First-principles data

- the reaction CCHCHCCHO* → CCHCHCCO* + H* on Rh(211): optB88-vdW//rev-vdW-DF2 (remark: not checked against measurements) reaction energy with each species adsorbed separately -0.01 eV
- the reaction SiBr* → Br* + Si* on Mo(110) precovered with 14.3 Si per nm², 1.12 nm² cell: r2SCAN+rVV10//rev-vdW-DF2 (remark: not checked against measurements; the surface itself rearranges; the layer rearranges into a higher form than its reference, and a lower one may exist) reaction energy with each species adsorbed separately -0.15 eV
- reaction Co(tmeda)Cl2* + Si* → Co(tmeda)Cl* + SiCl* on Si-terminated CoSi2(111), tmeda: tetramethylethylenediamine: rev-vdW-DF2 (remark: this method puts whole depositions too far uphill) reaction energy with each species adsorbed separately -1.22 eV
- OH-terminated α-cristobalite SiO2(101), 4.9 single SiOH/nm², reaction O-Sn(NMe2)3* + O → O-Sn(NMe2)2(NMeCH2)* + OH (hydrogen abstraction by a radical; following O-H* + Sn(NMe2)4 → O-Sn(NMe2)3* + HNMe2; the grafted Sn is bonded to one O of the surface), 1.63 nm² cell: r2SCAN+rVV10 (remark: not checked against measurements; other bonds change too) net reaction energy including product desorption, from separated reactants to separated products -1.12 eV
- decomposition of adsorbed Al(CH2CHCH2)(C2H5) to adsorbed Al(CH2CHCH2) and adsorbed C2H5 on Al/Rh-terminated RhAl(110): optB88-vdW//rev-vdW-DF2 (remark: this method puts whole depositions too far uphill; a bond is so stretched that an adsorbate may be little more than its pieces) reaction energy with each species adsorbed separately 0.48 eV
- Si32C16O48H32 supercell representing OSG (SiCOH) with one CH2 bridge per three oxygen bridges, reaction Si-C + NH3 → Si-NH2 + H-C of one molecule with one Si-C bond, lowest found in a search over such bonds: rev-vdW-DF2 on r2SCAN+rVV10 geometries (remark: the same calculation in r2SCAN+rVV10 missed its lab check on reaction energies; the glass is a bond-switching model) reaction energy ΔE referenced to the isolated molecule and the bare glass, negative if favorable -0.58 eV
- reaction TiCl* → Ti* + Cl* on Si-terminated C54-TiSi2(111): optB88-vdW//rev-vdW-DF2 (remark: this method puts whole depositions too far uphill) reaction energy with each species adsorbed separately 1.18 eV
- bare Ru(0001), reaction Ru(chd)(CO)3 → C9H7O3Ru* + H* (by C-H scission; Ru(chd)(CO)3 = tricarbonyl(1,3-cyclohexadiene)ruthenium) at a full inhibitor layer of pyridine (bound by pyridine → pyridine*; 2.5 per nm²), 1.57 nm² cell: optB88-vdW//r2SCAN+rVV10 (remark: not checked against measurements; no path to this product was searched; the inhibitors move aside, over an unknown barrier) E(adsorbed products) − E(separated reactants) -1.72 eV
- surface reaction Al(CH3)2(ads) + TaF5(ads) → Al(CH3)2F(ads) + TaF4(ads) on Al-terminated Al3Ta(110): RPBE//rev-vdW-DF2 (remark: this method puts whole depositions too far uphill) reaction energy with each species adsorbed separately -0.82 eV
- AlN(10-10) (clean surface), etch step COF2(g) → COF (on 1 Al and 1 N) + F (on 1 Al) (COF2 breaking its C-F bond), 0.93 nm² cell: r2SCAN+rVV10 (remark: not checked against measurements) reaction energy from separated reactants to product -5.23 eV
- reaction tmm* → CH2C(CH)CH2* + H* on Si-terminated tetragonal MoSi2(112), tmm: trimethylenemethane: rev-vdW-DF2 (remark: not checked against measurements) reaction energy with each species adsorbed separately 0.10 eV
- Ti(NH2)Br3*-to-Ti(HBr)(NH)Br2* step over the N/Ti-terminated TiN(100) facet: r2SCAN+rVV10//rev-vdW-DF2 (remark: this method puts whole depositions too far uphill) reaction energy with each species adsorbed separately 2.57 eV
- decomposition of adsorbed CCCCC to adsorbed CCC and adsorbed C2 on Ni/Si-terminated NiSi(111): r2SCAN+rVV10//rev-vdW-DF2 (remark: not checked against measurements; the surface itself rearranges) reaction energy with each species adsorbed separately -0.77 eV
- native oxide of molybdenum, modeled as amorphous MoO3 with 4.1 OH per nm², reaction O-H* + MoO2Br2 → O-MoO2Br* + HBr, 1.46 nm² cell: optB88-vdW//r2SCAN+rVV10 (remark: not checked against measurements; one patch of a glass that a learned potential made) net reaction energy with reactants and products at infinite separation -0.01 eV
- a-HfO2 (6.7 OH/nm²), reaction O-H* + SiMe3(NMe2) → O-SiMe3* + HNMe2 (SiMe3(NMe2) = (dimethylamino)trimethylsilane), 1.19 nm² cell: ωB97M-V//r2SCAN+rVV10 (remark: not checked against measurements; one patch of a glass that a learned potential made; other bonds change too) net reaction energy with reactants and products at infinite separation -0.43 eV, reaction energy for desorption of the gaseous product 0.65 eV
- CHCHCHCHC* dissociation to CCHCHCHC* + H* at the (111) surface of iridium: rev-vdW-DF2 (remark: not checked against measurements) reaction energy with each species adsorbed separately -0.17 eV
- (001)-(2×1) surface of Si0.5Ge0.5 strained to silicon (−2.0%), hydrogen-terminated away from the reaction site, reaction Ge2H6(g) → GeH3* + GeH3* (dissociative adsorption; GeH3 goes to the Si atom and GeH3 to the Ge atom) at the two atoms of one dimer (bare Si and bare Ge), 2.36 nm² cell: r2SCAN+rVV10 (remark: not checked against measurements; one random arrangement of the alloy; other bonds change too; the product isn't quite the equation's) reaction energy relative to the separated reactants -0.98 eV
- reaction Rh(C2H4)2(Cp)* → Rh(C2H4)2* + (Cp)* on Si-terminated MnP-type RhSi(011) (axes b < a < c): r2SCAN+rVV10//rev-vdW-DF2 (remark: this method puts whole depositions too far uphill) reaction energy with each species adsorbed separately -1.79 eV
- the reaction SiH2F2* → SiHF2* + H* on W(110): optB88-vdW//rev-vdW-DF2 (remark: not checked against measurements) reaction energy with each species adsorbed separately -0.14 eV
- a-Si3N4 with 4.3 F/nm² and 4.3 NH/nm², reaction N-H* + MoF6 → N-MoF5* + HF, 1.16 nm² cell: r2SCAN+rVV10 (remark: not checked against measurements; its edge-sharing tetrahedra may be unusually reactive; one patch of a glass that a learned potential made; the slab has a lower form) E(adsorbed products) − E(separated reactants) -0.39 eV, net reaction energy with reactants and products at infinite separation 0.04 eV, reaction energy for desorption of the gaseous product 0.43 eV
- the reaction HCOOH* → HCOO* + H* on Cu(111): r2SCAN+rVV10//rev-vdW-DF2 (remark: not checked against measurements) reaction energy with each species adsorbed separately -0.61 eV
- amorphous Si2N2O, reaction Si-N + HF → Si-F + H-N of one molecule with one Si-N bond, mean over 3 typical bonds: r2SCAN+rVV10 (remark: this method missed its lab check on reaction energies; a learned potential made the glass; many such bonds gave no path; at some sites the attacked bond doesn't fully break) reaction energy ΔE referenced to the isolated molecule and the bare glass, negative if favorable 0.18 eV
- a-Ta2O5 (4.7 OH/nm²), reaction O-[C3H9Si]* + MoCl5 → O-MoCl4* + [C3H9Si]Cl at a full inhibitor layer of (dimethylamino)trimethylsilane (bound by SiMe3(NMe2) + H* → SiC3H9* + C2H7N; 3.9 per nm²), 1.27 nm² cell: optB88-vdW//r2SCAN+rVV10 (remark: not checked against measurements; one patch of a glass that a learned potential made; other bonds change too; the slab has a lower form) E(adsorbed products) − E(separated reactants) 1.39 eV, net reaction energy with reactants and products at infinite separation -0.80 eV
- reaction COH* → OH* + C* on Sc/Si-terminated ScSi(010) (axes c < a < b): r2SCAN+rVV10//rev-vdW-DF2 (remark: not checked against measurements; the program warned about an electronic state) reaction energy with each species adsorbed separately -1.76 eV
- PtSi(011) surface reaction SiH3OC(CH3)(CHC(CH3)(O)) → SiH2OC(CH3)(CHC(CH3)(O)) + H (all species adsorbed, Si termination, axes b < a < c): RPBE//rev-vdW-DF2 (remark: not checked against measurements; a lower, chelated state may have been missed) reaction energy with each species adsorbed separately -0.75 eV
- 2×1-reconstructed Si(100) with both atoms of each dimer terminated by one H apiece, reaction Si-H* + RuCp2 → Si-Ru(C5H5)* + CpH (RuCp2 = bis(cyclopentadienyl)ruthenium), 1.18 nm² cell: r2SCAN+rVV10 (remark: not checked against measurements) E(adsorbed products) − E(separated reactants) 1.12 eV, net reaction energy with reactants and products at infinite separation 1.74 eV, reaction energy for desorption of the gaseous product 0.63 eV
- surface step Al(CH3)2BrCl* + ScBr2* → Al(CH3)BrCl* + Sc(CH3)Br2* on the Al/Sc-terminated (111) face of Al3Sc: RPBE//rev-vdW-DF2 (remark: this method puts whole depositions too far uphill) reaction energy with each species adsorbed separately -0.25 eV
- bond scission of adsorbed SiBr3N(CH3)2 that gives N(CH3)2* and SiBr3* on the Si-terminated (10-12) surface of TaSi2: RPBE//rev-vdW-DF2 (remark: not checked against measurements) reaction energy with each species adsorbed separately -0.68 eV
- the reaction AlHCl2* → AlHCl* + Cl* on Al-terminated Al3Ti(110): RPBE//rev-vdW-DF2 (remark: this method puts whole depositions too far uphill) reaction energy with each species adsorbed separately 0.21 eV
- the reaction Al(CH3CH(CH2)CH3)2Cl* → Al(CH3CH(CH2)CH3)Cl* + CH3CH(CH2)CH3* on Al/Co-terminated CoAl(110): optB88-vdW//rev-vdW-DF2 (remark: this method puts whole depositions too far uphill) reaction energy with each species adsorbed separately -0.26 eV
- the reaction cyclo[CCH2CHCHCHCH2CH2CH]* → cyclo[CCHCH2CH2CHCHCHCH]* + H* on Si-terminated IrSi(011) (axes b < a < c): RPBE//rev-vdW-DF2 (remark: not checked against measurements) reaction energy with each species adsorbed separately 0.31 eV
- surface reaction CH3NHCH* → CH3NHC* + H* on the Ni-terminated δ-Ni2Si(100) surface (axes b < a < c): RPBE//rev-vdW-DF2 (remark: not checked against measurements) reaction energy with each species adsorbed separately 0.50 eV